RbAg₂NbBr₈ (P-1, triclinic) / r2SCAN+rVV10 / mean Bader basin volume (Rb): 29.7 Å³ / mean Bader basin volume (Ag): 22.2 Å³ / mean Bader basin volume (Nb): 12.3 Å³ / mean Bader basin volume (Br): 36.0 Å³